Within r²SCAN, Ca2CuAu3Ge4 (P-4m2, no. 115) is found to have a Cu 3d electron count per atom (filled states) of 9.7, a centre of gravity of the occupied Cu 3d states with respect to the Fermi energy of -3.03 eV, an Au 5d electron count per atom (filled states) of 9.6, a centre of gravity of the occupied Au 5d states with respect to the Fermi energy of -5.35 eV, a Ge 4s electron count per atom (filled states) of 1.6 and a centre of gravity of the occupied Ge 4s states with respect to the Fermi energy of -8.57 eV.
CePd2In4 (Pnma) was studied in r²SCAN, where its Ce 5d electron count per atom (filled states) equals 2.3, its centre of gravity of the occupied Ce 5d states with respect to the Fermi energy equals -2.32 eV, its Ce 4f electron count per atom (filled states) equals 1.2, its centre of gravity of the occupied Ce 4f states with respect to the Fermi energy equals -0.43 eV, its Pd 4d electron count per atom (filled states) equals 9.3 and its centre of gravity of the occupied Pd 4d states with respect to the Fermi energy equals -3.24 eV.
Within r²SCAN+U, NaBaFeAmO6 (F-43m) is found to have a Ba 5p electron count per atom (filled states) of 5.9, a band center ε_5p − E_VBM of occupied Ba states of -10.73 eV, a Fe 3d electron count per atom (filled states) of 5.6, a band center ε_3d − E_VBM of occupied Fe states of -5.87 eV, an Am 6d electron count per atom (filled states) of 1.7 and a band center ε_6d − E_VBM of occupied Am states of -3.39 eV.
Sr3Fe2O5 (Cmmm, no. 65) was studied in r²SCAN+U, where its Fe 3d electron count per atom (filled states) equals 6.1, its band center ε_3d − E_VBM of occupied Fe states equals -4.03 eV, its O 2p electron count per atom (filled states) equals 5.3 and its band center ε_2p − E_VBM of occupied O states equals -2.73 eV.
LaNi2Rh3 (P6/mmm, no. 191) was studied in r²SCAN, where its La 5d electron count per atom (filled states) equals 2.2, its centre of gravity of the occupied La 5d states with respect to the Fermi energy equals -2.57 eV, its La 4f electron count per atom (filled states) equals 0.2, its centre of gravity of the occupied La 4f states with respect to the Fermi energy equals -1.69 eV, its Ni 3d electron count per atom (filled states) equals 8.8 and its centre of gravity of the occupied Ni 3d states with respect to the Fermi energy equals -1.68 eV.
Mg3RuRh2Sn3 (P-62m, no. 189) was studied in r²SCAN, where its Sn 5p electron count per atom (filled states) equals 3.0 and its centre of gravity of the occupied Sn 5p states with respect to the Fermi energy equals -3.45 eV.
Within r²SCAN+rVV10, K2AuP (Cmcm, no. 63) is found to have a K 3p electron count per atom (filled states) of 6.0, a band center ε_3p − E_VBM of occupied K states of -14.80 eV, an Au 5d electron count per atom (filled states) of 9.7, a band center ε_5d − E_VBM of occupied Au states of -4.06 eV, a P 3p electron count per atom (filled states) of 4.5 and a band center ε_3p − E_VBM of occupied P states of -1.78 eV.
Within r²SCAN+rVV10, C2H6CsNO4S2 (P21/c, no. 14) is found to have a Cs 5p electron count per atom (filled states) of 6.0, a band center ε_5p − E_VBM of occupied Cs states of -5.54 eV, a C 2p electron count per atom (filled states) of 3.5, a band center ε_2p − E_VBM of occupied C states of -4.19 eV, an O 2p electron count per atom (filled states) of 4.9 and a band center ε_2p − E_VBM of occupied O states of -2.42 eV.
Ba2AuIn7 (P4mm, no. 99) was studied in r²SCAN, where its Ba 5p electron count per atom (filled states) equals 6.0, its centre of gravity of the occupied Ba 5p states with respect to the Fermi energy equals -14.03 eV, its Au 5d electron count per atom (filled states) equals 9.6, its centre of gravity of the occupied Au 5d states with respect to the Fermi energy equals -4.71 eV, its In 5s electron count per atom (filled states) equals 1.2 and its centre of gravity of the occupied In 5s states with respect to the Fermi energy equals -5.50 eV.
Within r²SCAN, Y3Cu2Zn (P4/mmm, no. 123) is found to have an Y 4d electron count per atom (filled states) of 2.3, a centre of gravity of the occupied Y 4d states with respect to the Fermi energy of -1.93 eV, a Cu 3d electron count per atom (filled states) of 9.7, a centre of gravity of the occupied Cu 3d states with respect to the Fermi energy of -3.16 eV, a Zn 3d electron count per atom (filled states) of 9.9 and a centre of gravity of the occupied Zn 3d states with respect to the Fermi energy of -7.30 eV.
UNiSb2 (P4/nmm, no. 129) was studied in r²SCAN, where its U 6d electron count per atom (filled states) equals 2.9, its U 5f electron count per atom (filled states) equals 3.0, its centre of gravity of the occupied U 5f states with respect to the Fermi energy equals -0.93 eV, its Ni 3d electron count per atom (filled states) equals 8.9, its centre of gravity of the occupied Ni 3d states with respect to the Fermi energy equals -1.90 eV and its Sb 5s electron count per atom (filled states) equals 1.5.
Within r²SCAN, Y3RuAl3Ge2 (P-62m, no. 189) is found to have a Ge 4s electron count per atom (filled states) of 1.3, a centre of gravity of the occupied Ge 4s states with respect to the Fermi energy of -8.91 eV, a Ge 4p electron count per atom (filled states) of 3.1 and a centre of gravity of the occupied Ge 4p states with respect to the Fermi energy of -2.71 eV.
HfTiSi2 (Pmn21, no. 31) was studied in r²SCAN, where its Hf 5d electron count per atom (filled states) equals 3.3, its centre of gravity of the occupied Hf 5d states with respect to the Fermi energy equals -2.73 eV, its Ti 3d electron count per atom (filled states) equals 3.1, its centre of gravity of the occupied Ti 3d states with respect to the Fermi energy equals -2.01 eV, its Si 3p electron count per atom (filled states) equals 2.9 and its centre of gravity of the occupied Si 3p states with respect to the Fermi energy equals -4.08 eV.
Ba3Tm2O5Cl2 (I4/mmm, no. 139) was studied in r²SCAN, where its Cl 3p electron count per atom (filled states) equals 5.7 and its band center ε_3p − E_VBM of occupied Cl states equals -2.76 eV.
Within r²SCAN, Sc3Ni8In (R3m) is found to have an In 5p electron count per atom (filled states) of 2.5 and a centre of gravity of the occupied In 5p states with respect to the Fermi energy of -3.84 eV.
Within r²SCAN+rVV10, CeBiNSe2 (P4/nmm) is found to have a Ce 5d electron count per atom (filled states) of 1.8, a band center ε_5d − E_VBM of occupied Ce states of -2.71 eV, a Ce 4f electron count per atom (filled states) of 1.0, a band center ε_4f − E_VBM of occupied Ce states of -1.11 eV, a Bi 6s electron count per atom (filled states) of 1.9 and a band center ε_6s − E_VBM of occupied Bi states of -10.62 eV.
NiTeF2 (R-3m, no. 166) was studied in r²SCAN+U+rVV10, where its F 2p electron count per atom (filled states) equals 5.7 and its centre of gravity of the occupied F 2p states with respect to the Fermi energy equals -6.59 eV.
CoIr5 (P-62m, no. 189) was studied in r²SCAN, where its Co 3d electron count per atom (filled states) equals 7.6, its centre of gravity of the occupied Co 3d states with respect to the Fermi energy equals -2.87 eV, its Ir 5d electron count per atom (filled states) equals 7.9 and its centre of gravity of the occupied Ir 5d states with respect to the Fermi energy equals -4.04 eV.
Hf3ZrZn8 (P3m1, no. 156) was studied in r²SCAN, where its Hf 5d electron count per atom (filled states) equals 3.6, its centre of gravity of the occupied Hf 5d states with respect to the Fermi energy equals -1.76 eV, its Zr 4d electron count per atom (filled states) equals 3.6, its centre of gravity of the occupied Zr 4d states with respect to the Fermi energy equals -1.64 eV, its Zn 3d electron count per atom (filled states) equals 9.9 and its centre of gravity of the occupied Zn 3d states with respect to the Fermi energy equals -7.40 eV.
Within r²SCAN, Sr2Pd3Bi (R-3m, no. 166) is found to have a Pd 4d electron count per atom (filled states) of 9.5, a centre of gravity of the occupied Pd 4d states with respect to the Fermi energy of -2.75 eV, a Bi 6s electron count per atom (filled states) of 1.8, a centre of gravity of the occupied Bi 6s states with respect to the Fermi energy of -11.41 eV, a Bi 6p electron count per atom (filled states) of 3.8 and a centre of gravity of the occupied Bi 6p states with respect to the Fermi energy of -3.35 eV.
Within r²SCAN, PtCrSnO6 (P42nm, no. 102) is found to have a Sn 5p electron count per atom (filled states) of 0.8, a band center ε_5p − E_VBM of occupied Sn states of -5.29 eV, an O 2p electron count per atom (filled states) of 4.9 and a band center ε_2p − E_VBM of occupied O states of -3.93 eV.
Within r²SCAN, K2Zr(NH2)6 (R-3c, no. 167) is found to have a K 3p electron count per atom (filled states) of 6.0, a band center ε_3p − E_VBM of occupied K states of -13.11 eV, a Zr 4d electron count per atom (filled states) of 2.0, a band center ε_4d − E_VBM of occupied Zr states of -2.93 eV, a N 2p electron count per atom (filled states) of 4.4 and a band center ε_2p − E_VBM of occupied N states of -3.06 eV.
Within r²SCAN, Hf2Zn (I4/mcm, no. 140) is found to have a Hf 5d electron count per atom (filled states) of 3.3, a centre of gravity of the occupied Hf 5d states with respect to the Fermi energy of -1.42 eV, a Zn 3d electron count per atom (filled states) of 9.9 and a centre of gravity of the occupied Zn 3d states with respect to the Fermi energy of -7.33 eV.
Within r²SCAN, Mg5Ag (R32, no. 155) is found to have an Ag 4d electron count per atom (filled states) of 9.9 and a centre of gravity of the occupied Ag 4d states with respect to the Fermi energy of -5.18 eV.